DFT results

SiH3N(CH3)2 adsorbed on Co/Si-terminated CoSi(100) precovered with 8.5 Cl per nm², 1.17 nm² cell | RPBE//rev-vdW-DF2 (remark: the same calculation in rev-vdW-DF2 missed its lab check on clean surfaces; the surface itself rearranges) | adsorption energy E_ads (negative = bound) 0.19 eV
bare MgO(100), O atom (bonded to C and Al, and to Mg of the surface) of intact adsorbed AlMe2(OiPr), coverage 0.71 per nm² | r²SCAN ΔSCF on r²SCAN+rVV10 geometries (remark: its lab check passed, but had no case like this) | O 1s core-level binding energy (CLBE, from the surface's pre-adsorption vacuum level, aligned to one measured peak) 535.64 eV | O 1s CLS relative to the substrate component 1.77 eV | initial-state contribution to the O 1s core-level shift relative to the substrate peak 1.18 eV | ΔBE_final(O 1s) vs. substrate peak 0.59 eV
a shorted capacitor of wurtzite Al0.67Sc0.33N (0001) between Mo(110) electrodes, 8 cation planes thick, ordered alloy with zigzag chains of the rarer cation, bcc Mo strained to fit the film, single domain, with Mg in place of all the outermost cations at its top interface, polarized away from the top interface | PBEsol with a finer k-mesh on r²SCAN+rVV10 geometries (remark: the same calculation in HSE06 missed its lab check) | electron barrier height for polarization directed away from the interface 1.32 eV | EC − EF at the interface that the polarisation points towards 1.05 eV | p-type Schottky barrier with polarisation pointing away from the interface 1.39 eV | Schottky barrier for holes ΦBp (P toward the contact) 1.66 eV
adsorbate-free Cu(111), Cl atom (in ClO2W; bonded to W) of reacted WO2Cl2 (split into ClO2W (on Cu) and Cl (on Cu)), θ = 1.14 nm⁻² | r²SCAN ΔSCF on r²SCAN+rVV10 geometries (remark: its lab check passed, but had no case like this; other products may be lower) | Cl 2p3/2 binding energy (referenced to the Fermi level, calibrated to one measured line) 198.97 eV
bare Ta(110) substrate, ordered monolayer of the sulfonic acid C12H26O3S (R-SO3H → RSO3* + ½ H2, R = dodecyl) | rev-vdW-DF2 (remark: not checked against measurements; a small difference, which magnifies errors) | differential reaction energy per molecule from 3.72 to 4.35 molecules/nm² (negative = favorable) -2.9 eV | differential reaction energy per molecule from 4.35 to 5.21 molecules/nm² (negative = favorable) -3.0 eV
hydroxylated anatase TiO2(001), with 4.7 terminal OH per nm², reaction O-H* + Ti(C5Me5)(OMe)3 → O-Ti(C5Me5)(OMe)2* + MeOH (first ligand exchange), 1.28 nm² cell | r²SCAN+rVV10 | ZPE correction to the activation barrier, relative to the adsorbed state -0.05 eV | zero-point correction to ETS, with the separated reactants as the zero of energy -0.03 eV | zero-point energy correction to the adsorption energy before reaction 0.01 eV | ZPE(separated products) − ZPE(separated reactants) -0.01 eV
Mo(PF3)6 adsorbed on Si-terminated tetragonal MoSi2(112) precovered with 2.4 H per nm², 1.65 nm² cell | rev-vdW-DF2 | r_max(Mo–P), adsorbate-internal bonds 2.38 Å | r_max(F–P), adsorbate-internal bonds 1.58 Å
reaction SiH2SiH2* → 2 SiH2* on Ni-terminated δ-Ni2Si(100) (axes b < a < c) precovered with 13.4 Si per nm², supercell area of 1.05 nm² | harmonic transition-state theory on RPBE//rev-vdW-DF2 (remark: the surface itself rearranges; the barrier may be too high, as the path starts above the reactants' lowest state; the saddle has no imaginary mode on a rigid slab) | base-10 logarithm of the forward reaction rate constant in s⁻¹ at 200 °C 1.0 | base-10 logarithm of the forward reaction rate constant in s⁻¹ at 300 °C 3.0 | base-10 logarithm of the forward reaction rate constant in s⁻¹ at 400 °C 4.4
wurtzite ZnO (P63mc), As on Zn's site, net spin 0 μB at charge +3 and 1 μB at charge +2 | HISS (remark: one charge is never the lowest (negative U); such values missed their lab check) | vertical photoionization energy for electron emission from charge state +2 2.47 eV | vertical photoluminescence energy for hole capture at charge +2 0.99 eV
amorphous InGaZnO_x (In/Ga/Zn molar ratio 5/1/6), O atom (bonded to 4 Zn at 1.91 to 1.98 Å), quenched sample no. 5, free of defects | r²SCAN with semicore states (remark: such values missed their lab check; a learned potential made the glass) | ¹⁷O C_Q 0.50 MHz
gas-phase abstraction Mo(PhMe)2 + H → Mo(cyclo[C(CH2)CHCHCHCHCH])(PhMe) + H2 | r²SCAN-D4//ωB97X-D3(BJ) (remark: the same calculation in ωB97M-V missed its lab check on transition metals' reaction enthalpies) | molar reaction enthalpy ΔrH at T = 298 K -79.6 kJ/mol
bulk diffusion of Sn in Ru | PBEsol (remark: the same calculation in r2SCAN missed its lab check) | Sn–V pair migration energy (Ru sites) 2.62 eV
cubic ordered In₀.₂₅Al₀.₇₅As (P4̄3m, cubic), Cd_{In} defect, atomically ordered alloy | HSE06 | nearest-neighbor Cd-As distance (charge state 0) 2.58 Å | distance of the Cd atom from the lattice site, charge 0 0.05 Å | nearest-neighbor Cd-As distance (charge state -1) 2.60 Å | distance of the Cd atom from the lattice site, charge -1 0.01 Å
silanol-terminated SiO₂(101) in the α-cristobalite structure, αOH = 4.9 OH/nm² (single silanols only), reaction O-Ga(NMe2)2* + H → O-Ga(NMe2)(NMeCH2)* + H2 (hydrogen abstraction by a radical; following O-H* + Ga(NMe2)3 → O-Ga(NMe2)2* + HNMe2; the grafted Ga is bonded to one O and one OH of the surface), 1.63 nm² supercell | r²SCAN+rVV10 | d(H–H) at the TS (bond formed) 1.11 Å | transition-state interatomic distance of the C–H bond broken in the reaction 1.23 Å | νi(TS), lower bound 728 cm-1
gaseous BMe2Ph, name: dimethyl(phenyl)borane | ωB97M-V//ωB97X-D3(BJ) | cation relaxation energy (E_relaxed − E_neutral geometry) -0.36 eV
organosilicate glass (SiCOH) with CH3/Si = 1 (Si₂₂C₂₂O₃₃H₆₆ model), reaction Si-O + H2S → Si-SH + H-O of one molecule with one Si-O bond, one bond chosen as representative, 1.62 Å long, coordination 3 O + 1 C at the attacked Si and 2 Si at the leaving O, angle at that O 148° | r²SCAN+rVV10 (remark: barely checked against measurements; the glass is a bond-switching model; probably about 0.2 eV too low, to judge by coupled cluster on molecules) | ETS (vs. free gas + empty glass) 1.68 eV | E_act with respect to the molecule's most favorable state next to the bond 2.12 eV
h-BN (P6₃/mmc, hexagonal), nearest-neighbor Al_{B}–Si_{B} pair, -1 charge state, lattice parameters fixed at experimental values | r2SCAN (remark: such values missed their lab check, which had only other elements) | boron 1s initial-state core-level shift (CLS) in binding energy with respect to the pristine crystal, for the one atom with the lower value among 2 inequivalent types 2.3 Å from the center of the defect -1.13 eV | initial-state B 1s core-level shift (CLS, binding-energy scale) from pristine bulk for one atom in the shell 2.3 Å from the defect center, higher in value of the shell's 2 site classes -1.01 eV | initial-state ΔBE(B 1s) vs. defect-free crystal (single atom at r = 2.9 Å from defect center) -1.69 eV | ΔEB(B 1s) relative to the perfect crystal (initial state, mean of 2 atoms 3.0 Å from the defect centre) -0.83 eV | initial-state ΔBE(B 1s) vs. defect-free crystal (single atom at r = 3.3 Å from defect center) -0.82 eV | initial-state ΔBE(B 1s) vs. defect-free crystal (single atom at r = 3.7 Å from defect center) -0.80 eV
reaction Hf(CH3O)(MeCp)2(CH3)(NH)* + H* → Hf(CH3O)(MeCp)2(NH)* + CH4* on Hf/N-terminated HfN(100) | RPBE//rev-vdW-DF2 (remark: a much lower path may exist) | activation barrier with respect to the separately adsorbed reactants 2.51 eV
alpha-AlF₃, Se_{F} defect | DD-RSH-CAM (remark: the carriers may be the host's own; a charge may not be stable; this method missed its lab check) | highest stable charge state 5 e
monoclinic HfO2 (P21/c), Lu on Hf's site, charge 0, spin 1/2, about C1 symmetry, nucleus: O with 2 Hf at 2.00 to 2.09 Å and 1 Lu at 2.14 Å, 2.86 Å from the atom with the most spin | r²SCAN on HSE06 geometries (remark: a lower, rearranged state exists; in a test radical the isotropic part was over 25% off the all-electron value) | isotropic ¹⁷O HFCC -7.34 MHz | electron–nuclear dipolar coupling constant T for ¹⁷O (A∥ = A_iso + 2T) -6.73 MHz
4H-SiC (P63mc), interstitial Ir, 4H polytype, charge 0, spin 1/2, about C1 symmetry, nucleus: C with 3 Si at 1.77 to 2.08 Å and 1 Ir at 1.93 Å, with the most spin | r²SCAN on HSE06 geometries | net unpaired spin inside the atomic Voronoi polyhedron 0.359 electrons
amorphous phosphosilicate with a 1:8 phosphorus-to-silicon atom ratio (represented by Si₃₂P₄O₇₄), reaction P=O + HCl → P(Cl)-OH of one molecule with one P=O bond, for one 1.45 Å bond taken as typical, with the attacked P fourfold coordinated by O at 1.45, 1.57, 1.57 and 1.58 Å and the doubly bonded O 1-fold coordinated by P | PBE0-D3(BJ) on r²SCAN+rVV10 geometries (remark: not checked against measurements; the glass is a bond-switching model) | ΔE(free molecule + empty glass → pre-reaction complex) -0.20 eV
bare Mo(110), surface Mo atom (bonded to 10 Mo, and to N and Si of the adsorbate; 0.2 Å above the adsorbate-free surface's top heavy atom; one of 2 alike) beside reacted SiH2(NHtBu)2 (split into C8H21N2Si (on Mo) and H (on Mo)), coverage 0.65 per nm² | r²SCAN ΔSCF on r²SCAN+rVV10 geometries (remark: its lab check passed, but had no case like this; other products may be lower) | Mo 3d5/2 binding energy (referenced to the Fermi level, calibrated to one measured line) 227.85 eV | Mo 3d5/2 CLS relative to the substrate component -0.05 eV | initial-state contribution to the Mo 3d5/2 core-level shift relative to the substrate peak 0.12 eV | ΔBE_final(Mo 3d5/2) vs. substrate peak -0.17 eV
hexagonal GaN (P6₃mc, hexagonal), primary knock-on nitrogen atom, WZ, PKA coordinated by 4 Ga, 192 atoms, 0 K, recoil ≈3° off a bond axis and away from that neighbor, 68° to a PKA→bonded neighbor vector, 107° to c, impact parameter b = 1.4 Å for N 4.3 Å downrange, single run, E_PKA = 17.2 eV | r²SCAN molecular dynamics | ΔE_pot at 26.07 fs (relative to the pristine crystal) 12.94 eV | ΔE_pot at 39.26 fs (relative to the pristine crystal) 12.44 eV | ΔE_pot at 58.87 fs (relative to the pristine crystal) 13.52 eV | ΔE_pot at 86.38 fs (relative to the pristine crystal) 13.79 eV | ΔE_pot at 132.28 fs (relative to the pristine crystal) 13.24 eV | ΔE_pot at 196.45 fs (relative to the pristine crystal) 12.94 eV